Relaxed structures from a DFT study of C on Ge's site at the Lomer edge dislocation in Ge (Fd-3m)

They can include metastable forms and reference structures, such as a clean host or a free molecule. Learned potentials proposed many of the starting structures, and made any amorphous part.

The defect in the dipole's cell (CGe559, charge -2), relaxed in r2SCAN:
560
Lattice="19.962 -20.1924 -2.0262 19.9653 20.1924 1.9898 0 0 16.0607" pbc="T T T"
Ge 12.612 -12.157 -0.058
Ge 27.837 -0.504 -0.057
Ge 33.368 -0.503 -0.062
Ge 20.051 -18.038 -0.02
Ge 18.173 -16.55 -0.018
Ge 22.156 -16.591 -0.022
Ge 20.493 -12.272 -0.02
Ge 24.51 -12.273 -0.024
Ge 16.589 -12.211 -0.013
Ge 14.626 -10.817 -0.042
Ge 18.562 -10.792 -0.016
Ge 22.506 -10.824 -0.022
Ge 26.577 -10.845 -0.027
Ge 8.649 -6.776 -0.009
Ge 12.646 -6.774 -0.013
Ge 16.524 -6.614 -0.013
Ge 20.408 -6.496 -0.018
Ge 24.439 -6.452 -0.023
Ge 28.56 -6.303 -0.028
Ge 32.652 -6.3 -0.032
Ge 10.647 -5.477 -0.01
Ge 6.784 -5.268 -0.008
Ge 14.513 -5.267 -0.013
Ge 18.368 -5.066 -0.015
Ge 22.349 -5.035 -0.02
Ge 26.407 -4.948 -0.024
Ge 34.807 -4.946 -0.035
Ge 30.605 -4.763 -0.029
Ge 9.403 -1.311 -0.009
Ge 11.899 -1.31 -0.011
Ge 1.601 -0.751 -0.002
Ge 5.632 -0.825 -0.005
Ge 15.668 -0.825 -0.015
Ge 19.691 -0.754 -0.019
Ge 23.723 -0.693 -0.023
Ge 37.486 -0.688 -0.041
Ge 30.603 4.176 1.864
Ge 28.64 8.034 1.935
Ge 19.684 -19.444 1.988
Ge 22.342 -15.157 1.986
Ge 18.362 -15.133 1.991
Ge 20.401 -13.698 1.989
Ge 24.434 -13.737 1.984
Ge 16.521 -13.585 1.993
Ge 14.643 -9.464 1.974
Ge 10.646 -9.441 1.992
Ge 18.565 -9.4 1.992
Ge 22.51 -9.37 1.987
Ge 26.578 -9.343 1.981
Ge 30.607 -9.331 1.978
Ge 8.633 -8.115 1.995
Ge 12.656 -8.114 1.991
Ge 16.572 -8.007 1.983
Ge 20.498 -7.924 1.99
Ge 24.512 -7.917 1.984
Ge 28.587 -7.818 1.98
Ge 10.649 -4.177 1.999
Ge 6.871 -3.906 2
Ge 14.431 -3.904 1.995
Ge 18.185 -3.652 1.994
Ge 22.166 -3.603 1.985
Ge 26.277 -3.473 1.972
Ge 34.934 -3.468 1.962
Ge 30.603 -3.218 1.972
Ge 8.876 -2.602 1.998
Ge 12.424 -2.603 1.997
Ge 5.188 -2.224 2.002
Ge 16.115 -2.222 1.993
Ge 20.062 -2.158 1.99
Ge 24.075 -2.103 1.985
Ge 37.14 -2.103 1.967
Ge 28.246 -1.928 1.963
Ge 32.96 -1.928 1.957
Ge 8.278 1.97 2
Ge 13.022 1.97 1.994
Ge 4.109 2.111 2.006
Ge 17.182 2.111 1.987
Ge 21.191 2.154 1.986
Ge 25.142 2.225 1.983
Ge 36.061 2.226 1.974
Ge 28.831 2.607 1.976
Ge 32.376 2.606 1.975
Ge 10.65 3.242 1.997
Ge 6.305 3.496 2.002
Ge 14.99 3.501 1.991
Ge 19.091 3.609 1.988
Ge 23.067 3.644 1.985
Ge 26.824 3.907 1.976
Ge 34.381 3.909 1.971
Ge 8.625 7.827 1.998
Ge 12.667 7.829 1.994
Ge 16.742 7.925 1.989
Ge 20.757 7.924 1.983
Ge 24.661 7.981 1.984
Ge 10.646 9.341 1.996
Ge 14.676 9.352 1.993
Ge 18.745 9.374 1.986
Ge 22.689 9.402 1.985
Ge 26.625 9.374 1.955
Ge 30.608 9.416 1.97
Ge 24.737 13.579 1.985
Ge 16.817 13.747 1.991
Ge 20.852 13.701 1.987
Ge 22.895 15.128 1.986
Ge 18.911 15.161 1.989
Ge 30.606 5.452 3.933
Ge 20.054 -18.037 3.996
Ge 18.176 -16.55 3.998
Ge 22.158 -16.59 3.993
Ge 20.498 -12.27 3.998
Ge 24.512 -12.271 3.993
Ge 16.588 -12.215 4.001
Ge 12.647 -12.107 4.004
Ge 14.652 -10.782 4.001
Ge 18.563 -10.796 3.999
Ge 22.51 -10.82 3.996
Ge 26.578 -10.843 3.99
Ge 8.649 -6.786 4.006
Ge 12.647 -6.784 4.003
Ge 16.511 -6.636 4
Ge 20.408 -6.496 3.996
Ge 24.442 -6.447 3.987
Ge 28.56 -6.3 3.985
Ge 32.652 -6.297 3.98
Ge 10.647 -5.486 4.004
Ge 6.786 -5.273 4.006
Ge 14.511 -5.273 4.002
Ge 18.357 -5.081 3.998
Ge 22.348 -5.033 3.993
Ge 26.41 -4.939 3.984
Ge 34.804 -4.936 3.973
Ge 30.605 -4.759 3.981
Ge 9.403 -1.311 4.005
Ge 11.898 -1.31 4.003
Ge 5.635 -0.826 4.009
Ge 15.665 -0.826 3.999
Ge 19.688 -0.753 3.995
Ge 1.605 -0.749 4.012
Ge 23.717 -0.694 3.994
Ge 37.492 -0.689 3.977
Ge 27.822 -0.543 3.987
Ge 33.383 -0.54 3.982
Ge 7.866 0.554 4.007
Ge 13.436 0.556 4.002
Ge 3.76 0.694 4.013
Ge 17.538 0.699 3.995
Ge 21.564 0.752 3.994
Ge 25.589 0.83 3.991
Ge 35.617 0.83 3.981
Ge 29.357 1.323 3.987
Ge 31.848 1.325 3.985
Ge 10.648 4.778 4.005
Ge 6.443 4.958 4.01
Ge 14.849 4.961 3.999
Ge 18.904 5.04 3.995
Ge 22.882 5.061 3.992
Ge 26.738 5.265 3.986
Ge 34.473 5.266 3.981
Ge 8.6 6.312 4.007
Ge 12.695 6.316 4.002
Ge 16.816 6.462 3.998
Ge 20.845 6.499 3.994
Ge 24.724 6.607 3.99
Ge 28.616 6.757 3.98
Ge 32.595 6.759 3.977
Ge 26.613 10.727 3.97
Ge 18.745 10.828 3.995
Ge 22.691 10.795 3.992
Ge 14.675 10.854 4
Ge 24.684 12.186 3.981
Ge 16.742 12.28 3.997
Ge 20.759 12.273 3.994
Ge 12.665 12.376 4.001
Ge 23.081 16.543 3.996
Ge 19.093 16.596 3.996
Ge 21.202 18.034 3.996
Ge 19.686 -19.446 6.002
Ge 22.343 -15.157 6.002
Ge 18.362 -15.133 6.006
Ge 20.401 -13.698 6.004
Ge 24.434 -13.738 5.999
Ge 16.521 -13.586 6.009
Ge 14.643 -9.463 6.028
Ge 10.646 -9.441 6.018
Ge 18.566 -9.399 6.006
Ge 22.513 -9.365 6.003
Ge 26.579 -9.34 5.997
Ge 30.607 -9.328 5.993
Ge 8.633 -8.115 6.018
Ge 12.657 -8.114 6.014
Ge 16.573 -8.006 6.017
Ge 20.499 -7.921 6.004
Ge 24.517 -7.909 6
Ge 28.587 -7.814 5.996
Ge 10.649 -4.177 6.01
Ge 6.872 -3.907 6.013
Ge 14.43 -3.905 6.008
Ge 18.184 -3.653 6.001
Ge 22.164 -3.605 6.001
Ge 26.267 -3.488 5.998
Ge 34.944 -3.483 5.988
Ge 30.603 -3.229 5.993
Ge 8.876 -2.602 6.011
Ge 12.424 -2.603 6.009
Ge 5.189 -2.224 6.015
Ge 16.114 -2.223 6.006
Ge 20.06 -2.159 6
Ge 24.072 -2.106 6.003
Ge 37.143 -2.105 5.984
Ge 28.235 -1.958 5.996
Ge 32.971 -1.958 5.99
Ge 8.278 1.97 6.015
Ge 13.022 1.97 6.009
Ge 4.11 2.111 6.021
Ge 17.181 2.111 6.002
Ge 21.188 2.154 6.002
Ge 25.139 2.223 5.998
Ge 36.065 2.225 5.989
Ge 28.828 2.608 5.995
Ge 32.379 2.606 5.994
Ge 10.65 3.242 6.012
Ge 6.306 3.496 6.017
Ge 14.989 3.501 6.006
Ge 19.089 3.609 6.004
Ge 23.064 3.644 6
Ge 26.821 3.906 5.997
Ge 34.384 3.907 5.992
Ge 30.604 4.176 5.994
Ge 8.626 7.829 6.014
Ge 12.666 7.831 6.01
Ge 16.74 7.926 6.006
Ge 20.752 7.927 6.001
Ge 24.661 7.978 5.999
Ge 28.605 8.084 5.997
Ge 10.646 9.343 6.012
Ge 14.675 9.354 6.009
Ge 18.742 9.378 6.004
Ge 22.688 9.399 6
Ge 26.599 9.408 5.998
Ge 30.608 9.42 5.995
Ge 24.751 13.556 5.997
Ge 20.853 13.701 6.001
Ge 16.815 13.753 6.002
Ge 22.906 15.113 5.999
Ge 18.911 15.163 6.002
Ge 20.052 -18.039 8.011
Ge 18.173 -16.551 8.012
Ge 22.156 -16.591 8.009
Ge 20.493 -12.272 8.013
Ge 24.51 -12.272 8.008
Ge 16.59 -12.211 8.014
Ge 14.626 -10.817 8.043
Ge 18.563 -10.792 8.013
Ge 22.508 -10.822 8.01
Ge 26.577 -10.844 8.004
Ge 8.649 -6.776 8.022
Ge 12.647 -6.774 8.018
Ge 16.525 -6.613 8.014
Ge 20.41 -6.495 8.012
Ge 24.443 -6.446 8.011
Ge 28.561 -6.299 8.006
Ge 32.651 -6.296 8.001
Ge 10.647 -5.477 8.019
Ge 6.783 -5.267 8.022
Ge 14.513 -5.267 8.017
Ge 18.368 -5.065 8.012
Ge 22.35 -5.033 8.011
Ge 26.411 -4.938 8.014
Ge 34.802 -4.936 8.003
Ge 30.605 -4.758 8.005
Ge 9.403 -1.312 8.019
Ge 11.898 -1.311 8.017
Ge 1.606 -0.753 8.026
Ge 5.635 -0.826 8.024
Ge 15.665 -0.826 8.014
Ge 19.686 -0.756 8.009
Ge 23.717 -0.695 8.01
Ge 37.492 -0.69 7.993
Ge 27.822 -0.543 8.005
Ge 33.383 -0.54 7.999
Ge 7.866 0.553 8.022
Ge 13.435 0.555 8.016
Ge 3.76 0.693 8.027
Ge 17.537 0.698 8.009
Ge 21.562 0.75 8.008
Ge 25.589 0.829 8.006
Ge 35.617 0.83 7.997
Ge 29.357 1.323 8.004
Ge 31.848 1.325 8.002
Ge 10.648 4.777 8.02
Ge 6.443 4.958 8.025
Ge 14.849 4.961 8.014
Ge 18.904 5.039 8.011
Ge 22.882 5.061 8.007
Ge 26.738 5.265 8.007
Ge 34.473 5.266 8.003
Ge 8.6 6.312 8.022
Ge 12.695 6.315 8.017
Ge 16.816 6.462 8.014
Ge 20.845 6.498 8.009
Ge 24.724 6.607 8.006
Ge 28.616 6.756 8.013
Ge 32.595 6.758 8.01
Ge 26.612 10.728 8.024
Ge 18.742 10.833 8.011
Ge 22.69 10.796 8.006
Ge 14.674 10.858 8.016
Ge 24.683 12.187 8.015
Ge 16.738 12.289 8.014
Ge 20.757 12.275 8.008
Ge 12.664 12.381 8.018
Ge 23.083 16.542 8.004
Ge 19.095 16.594 8.011
Ge 21.204 18.032 8.007
Ge 12.611 -12.158 8.065
Ge 30.606 5.451 8.055
Ge 19.677 -19.445 10.018
Ge 22.339 -15.159 10.018
Ge 18.356 -15.136 10.023
Ge 20.397 -13.701 10.021
Ge 24.432 -13.739 10.015
Ge 16.529 -13.575 10.021
Ge 10.646 -9.431 10.032
Ge 14.661 -9.433 10.022
Ge 18.568 -9.397 10.021
Ge 22.512 -9.369 10.017
Ge 26.579 -9.342 10.012
Ge 30.607 -9.33 10.008
Ge 8.632 -8.107 10.03
Ge 12.658 -8.106 10.027
Ge 16.588 -7.986 10.02
Ge 20.501 -7.922 10.019
Ge 24.514 -7.916 10.015
Ge 28.587 -7.818 10.011
Ge 10.649 -4.173 10.027
Ge 6.87 -3.903 10.029
Ge 14.432 -3.901 10.025
Ge 18.187 -3.648 10.021
Ge 22.167 -3.603 10.018
Ge 26.278 -3.473 10.025
Ge 34.934 -3.468 10.015
Ge 30.603 -3.218 10.014
Ge 8.875 -2.599 10.028
Ge 12.424 -2.6 10.026
Ge 5.186 -2.221 10.031
Ge 16.116 -2.22 10.022
Ge 20.064 -2.156 10.019
Ge 24.076 -2.103 10.021
Ge 37.139 -2.102 10.002
Ge 28.246 -1.928 10.03
Ge 32.96 -1.928 10.024
Ge 8.278 1.969 10.03
Ge 13.023 1.969 10.024
Ge 4.109 2.11 10.036
Ge 17.182 2.111 10.017
Ge 21.19 2.152 10.016
Ge 25.143 2.224 10.013
Ge 36.061 2.225 10.004
Ge 28.831 2.607 10.014
Ge 32.376 2.606 10.013
Ge 10.65 3.242 10.027
Ge 6.305 3.495 10.032
Ge 14.99 3.501 10.021
Ge 19.091 3.608 10.019
Ge 23.067 3.643 10.015
Ge 26.824 3.907 10.017
Ge 34.381 3.908 10.013
Ge 8.625 7.828 10.029
Ge 12.667 7.83 10.025
Ge 16.742 7.926 10.021
Ge 20.756 7.925 10.017
Ge 24.66 7.982 10.012
Ge 10.646 9.342 10.027
Ge 14.676 9.354 10.024
Ge 18.744 9.376 10.018
Ge 22.688 9.403 10.013
Ge 26.624 9.374 10.039
Ge 30.608 9.416 10.02
Ge 24.737 13.579 10.011
Ge 20.851 13.702 10.017
Ge 16.813 13.754 10.026
Ge 22.894 15.129 10.013
Ge 18.909 15.164 10.02
Ge 30.604 4.176 10.125
Ge 28.64 8.034 10.057
Ge 20.01 -18.034 12.027
Ge 18.116 -16.552 12.028
Ge 22.132 -16.592 12.024
Ge 20.498 -12.271 12.027
Ge 24.512 -12.272 12.022
Ge 16.595 -12.207 12.031
Ge 12.665 -12.09 12.034
Ge 14.666 -10.766 12.031
Ge 18.568 -10.791 12.029
Ge 22.51 -10.822 12.025
Ge 26.578 -10.845 12.019
Ge 8.648 -6.773 12.037
Ge 12.648 -6.771 12.033
Ge 16.523 -6.615 12.031
Ge 20.409 -6.496 12.027
Ge 24.439 -6.452 12.022
Ge 28.56 -6.303 12.018
Ge 32.652 -6.3 12.014
Ge 10.647 -5.476 12.035
Ge 6.782 -5.266 12.037
Ge 14.514 -5.265 12.032
Ge 18.367 -5.067 12.029
Ge 22.349 -5.035 12.025
Ge 26.407 -4.948 12.022
Ge 34.807 -4.946 12.011
Ge 30.605 -4.763 12.015
Ge 9.403 -1.309 12.036
Ge 11.899 -1.308 12.034
Ge 5.632 -0.825 12.04
Ge 15.668 -0.825 12.03
Ge 19.693 -0.752 12.027
Ge 1.6 -0.749 12.044
Ge 23.723 -0.693 12.028
Ge 37.486 -0.688 12.011
Ge 27.838 -0.505 12.048
Ge 33.368 -0.503 12.043
Ge 7.864 0.554 12.038
Ge 13.438 0.556 12.032
Ge 3.755 0.694 12.043
Ge 17.542 0.699 12.025
Ge 21.572 0.751 12.024
Ge 25.6 0.828 12.02
Ge 35.607 0.828 12.01
Ge 10.648 4.778 12.034
Ge 6.441 4.957 12.04
Ge 14.851 4.959 12.029
Ge 18.907 5.038 12.027
Ge 22.888 5.057 12.024
Ge 26.726 5.28 12.019
Ge 34.485 5.28 12.015
Ge 8.599 6.312 12.037
Ge 12.695 6.315 12.032
Ge 16.818 6.461 12.029
Ge 20.848 6.496 12.026
Ge 24.715 6.617 12.019
Ge 18.743 10.829 12.026
Ge 22.688 10.797 12.021
Ge 26.595 10.758 12.018
Ge 14.674 10.855 12.031
Ge 24.668 12.206 12.018
Ge 16.74 12.281 12.028
Ge 20.755 12.275 12.023
Ge 12.664 12.377 12.033
Ge 23.079 16.547 12.023
Ge 19.092 16.596 12.029
Ge 21.2 18.036 12.025
Ge 29.366 1.383 12.055
Ge 31.84 1.384 12.054
Ge 28.662 6.688 12.084
Ge 32.549 6.688 12.081
Ge 30.606 5.264 12.328
Ge 19.677 -19.446 14.035
Ge 22.339 -15.158 14.031
Ge 18.355 -15.136 14.034
Ge 20.397 -13.701 14.032
Ge 24.432 -13.739 14.028
Ge 16.529 -13.575 14.04
Ge 10.646 -9.431 14.038
Ge 14.661 -9.432 14.041
Ge 18.568 -9.397 14.037
Ge 22.512 -9.369 14.033
Ge 26.579 -9.343 14.027
Ge 30.607 -9.331 14.023
Ge 8.632 -8.107 14.043
Ge 12.658 -8.106 14.04
Ge 16.588 -7.986 14.041
Ge 20.501 -7.922 14.035
Ge 24.514 -7.916 14.03
Ge 28.587 -7.819 14.026
Ge 10.65 -4.173 14.043
Ge 6.871 -3.903 14.045
Ge 14.431 -3.901 14.041
Ge 18.187 -3.649 14.037
Ge 22.165 -3.606 14.032
Ge 26.267 -3.49 14.029
Ge 34.944 -3.484 14.019
Ge 30.603 -3.229 14.024
Ge 8.876 -2.599 14.043
Ge 12.424 -2.6 14.041
Ge 5.187 -2.222 14.047
Ge 16.116 -2.221 14.038
Ge 20.063 -2.157 14.034
Ge 24.074 -2.108 14.034
Ge 37.141 -2.107 14.015
Ge 28.236 -1.957 14.027
Ge 32.97 -1.958 14.021
Ge 8.272 1.97 14.046
Ge 13.028 1.969 14.04
Ge 17.2 2.111 14.033
Ge 21.233 2.157 14.032
Ge 25.23 2.227 14.028
Ge 35.976 2.228 14.02
Ge 29.047 2.844 14.025
Ge 32.161 2.843 14.024
Ge 10.65 3.243 14.043
Ge 6.296 3.495 14.047
Ge 15 3.5 14.037
Ge 19.116 3.607 14.034
Ge 23.126 3.642 14.03
Ge 26.899 3.939 14.027
Ge 34.308 3.94 14.022
C 30.605 4.122 14.024
Ge 8.626 7.828 14.044
Ge 12.666 7.83 14.04
Ge 16.74 7.925 14.035
Ge 20.752 7.926 14.031
Ge 24.655 7.985 14.028
Ge 28.587 8.101 14.027
Ge 10.646 9.341 14.042
Ge 14.674 9.353 14.039
Ge 18.741 9.376 14.033
Ge 22.683 9.404 14.03
Ge 26.585 9.425 14.028
Ge 30.608 9.418 14.025
Ge 24.738 13.577 14.028
Ge 16.817 13.747 14.036
Ge 20.852 13.701 14.032
Ge 22.896 15.127 14.03
Ge 18.91 15.161 14.034
Ge 4.092 2.111 14.052
Ge 30.606 5.263 15.721
Ge 13.437 0.555 16.048
Ge 17.542 0.698 16.042
Ge 21.571 0.75 16.041
Ge 25.599 0.829 16.038
Ge 35.607 0.828 16.029
Ge 29.366 1.383 15.996
Ge 31.84 1.384 15.994
Ge 14.851 4.96 16.044
Ge 18.908 5.038 16.04
Ge 22.889 5.057 16.034
Ge 26.726 5.28 16.035
Ge 34.484 5.281 16.03
Ge 12.696 6.314 16.047
Ge 16.819 6.46 16.043
Ge 20.849 6.495 16.036
Ge 24.716 6.617 16.038
Ge 28.663 6.687 15.969
Ge 32.548 6.689 15.966
Ge 18.743 10.829 16.041
Ge 22.688 10.797 16.038
Ge 26.595 10.758 16.037
Ge 14.674 10.855 16.046
Ge 24.668 12.207 16.039
Ge 16.74 12.281 16.043
Ge 20.755 12.274 16.039
Ge 12.664 12.376 16.048
Ge 23.08 16.546 16.039
Ge 19.094 16.593 16.043
Ge 21.201 18.034 16.04
Ge 7.864 0.553 16.054
Ge 3.755 0.693 16.059
Ge 10.648 4.777 16.05
Ge 6.441 4.957 16.055
Ge 8.599 6.311 16.052
